First-principles data

Calculations on Be on Si's site in monoclinic Cu2SiS3 (space group Cc) with the study of a defect (r2SCAN, against HSE06's band edges) yield a defect's formation energy in mid-gap, under the growth that favours it of 0.63 eV. Calculations on BaAs2 (space group Pc) with hybrid DFT (HSE06) yield a calculated least direct gap of 0.85 eV and a calculated band gap with spin-orbit coupling of 0.81 eV. Calculations on Hf12Sn3NbO32 (space group P1) with DFT (r2SCAN) yield an energy of formation of -3.3 eV per atom. With DFT (r2SCAN), we obtain for BeCdS2 (space group Pna21, orthorhombic) a density of 4.03 g/cm³, an energy above competing phases of 30 meV/atom and a cohesive energy of 3.67 eV/atom. With DFT (r2SCAN), we obtain for Ba6Ni5O15 (space group R32) a calculated least direct gap of 0.75 eV and a calculated band gap with spin-orbit coupling of 0.71 eV. With DFT (r2SCAN), we obtain for a (11-23)-oriented surface of Ga2Sr3O6 (space group R3c, rhombohedral) (remark: perhaps lowered by a distortion) a surface energy of 1.2 J/m². Calculations on Cu in dilute solid solution in Hf6N (space group P-31m, trigonal) with DFT (r2SCAN) yield a heat of solution of Cu of 1.60 eV, a heat of solution of Cu at saturation of 2.14 eV, a change of volume by one atom of Cu of -7.3 Å³ and an excess of the heat at saturation over that from the element of 0.54 eV. Calculations on GaCo6Mn5 (space group Cmmm, orthorhombic) with DFT (r2SCAN) yield a net moment of 1.7 μB per atom. With DFT (r2SCAN), we obtain for NiCoB (space group Fmmm, orthorhombic) a density of 8.28 g/cm³, an energy above competing phases of 20 meV/atom, a cohesive energy of 5.41 eV/atom and a states at Fermi level of 0.54 per eV per atom. Calculations on Hf4BN2 (space group Cmcm, orthorhombic) with DFT (r2SCAN) yield an elongation of the equilibrium shape of 1.02, a flatness of the equilibrium shape of 1.02, a share of the equilibrium shape on its main form of face of 37 %, a mean surface energy of the equilibrium shape of 2.191 J/m², a formation energy of a 5 nm particle of -1.093 eV per atom and a sphericity of the equilibrium shape of 0.93. Calculations on Co2Te3O8 (space group C2/c, monoclinic) with r2SCAN+U yield a volume of 15 Å³ per atom. With r2SCAN+rVV10, we obtain for a (010)-oriented surface of C2HN7O6 (space group P21/c, monoclinic) a surface energy of 0.1 J/m². With r2SCAN+rVV10, we obtain for defect chalcopyrite Ga2ZnTe4 a shear modulus of 23 GPa and a Young's modulus of 58 GPa. With the study of adsorption in HSE06 (starting from r2SCAN+rVV10's structures), we obtain for a (001)-oriented surface of Bi3LaO4Br4 (space group Amm2, orthorhombic) (remark: on one of two sides that nearly tie) an adsorption energy of CO by HSE06 of -0.10 eV. Calculations on Lu2ZrO5 (space group P-1) with DFT (r2SCAN) yield an energy of formation of -3.8 eV per atom. With HSE06+D3, we obtain for SnHgCu2Te2S2 (space group C2, monoclinic) a volume of 24 Å³ per atom. Calculations on a neutral vacancy on the N sublattice in BeZnSi2N4 (space group I-4, tetragonal) (N-rich) with DFT (r2SCAN) yield a defect formation energy of 5.2 eV. With HSE06 with spin-orbit coupling, we obtain for rock-salt PbTe an excess of the least direct gap over the band gap by HSE06 with spin-orbit coupling of 0.00 eV and a narrowing of HSE06's band gap by spin-orbit coupling of 0.96 eV. With r2SCAN+rVV10, we obtain for AgHC2O2 (space group P21/c, monoclinic) a calculated band gap of 2.0 eV. With DFT (r2SCAN), we obtain for La36Mo5SeO72 (space group P-1) a net moment of 0.0 μB per atom. With DFT (r2SCAN), we obtain for Bi2In2Sc5 (space group Cmce, orthorhombic) (remark: the magnetic order is undecided) a largest atomic moment of 0.15 μB, a magnetisation of 0.04 T, a size of the spin polarisation at Fermi level of 24 % and a lead of parallel spins over the best other order of 1 meV per magnetic atom. With HSE06+D3, we obtain for Ag2GeTe2S (space group Cmc21, orthorhombic) a calculated band gap of 0.8 eV. With r2SCAN+rVV10, we obtain for a (010)-oriented surface of WNbS4 (space group Pmmn, orthorhombic) a work function of 6.1 eV. Calculations on VCa3N3 (space group Cmcm, orthorhombic) with the study of doping limits (r2SCAN, against HSE06's band edges) yield a p-type doping limit above the valence-band top of -0.08 eV and a n-type doping limit below the conduction-band bottom of -0.52 eV. Calculations on Zr4NbC5 (space group I4/mmm) with DFT (r2SCAN) yield a shear modulus of 185 GPa and a Young's modulus of 444 GPa. Calculations on In15NbAs16 (space group I-43m, cubic) with r2SCAN+rVV10 yield a density of 5.58 g/cm³, an energy above competing phases of 71 meV/atom and a cohesive energy of 3.30 eV/atom. Calculations on a Nb-on-W substitution in W2LaRbO8 (space group C2/m, monoclinic) with the study of a defect (r2SCAN, along one configuration coordinate) yield a defect's Huang-Rhys factor of 23.1 and a room-temperature width of the acceptor's emission band of 0.665 eV. Calculations on As2Te2S (space group R-3m, rhombohedral) with DFT (LDA) yield a shear modulus of 29 GPa and a Young's modulus of 70 GPa. With DFT (r2SCAN), we obtain for MnW5B18 (space group P3m1, trigonal) a bulk modulus of 277 GPa. With hybrid DFT (HSE06), we obtain for Nb2BaK2O7 (space group I4/mmm, tetragonal) a calculated band gap of 2.9 eV. With r2SCAN+rVV10, we obtain for Hg3Cu2S4 (space group Pbcn, orthorhombic) an energy of formation of -0.1 eV per atom. Calculations on orthorhombic TlNO3 with HSE06 with spin-orbit coupling where it matters, over all directions yield a mean electron mass of 2.93 electron masses.